compound & symmetry & functional & theoretical energy gap [eV] \\
\hline
Sr4PtO6 & R-3c & GW (G0W0 from r²SCAN) & 4.46 \\
Ta$_2$Mg$_3$CaN$_6$ & C2/m, no. 12 & r2SCAN & 1.17 \\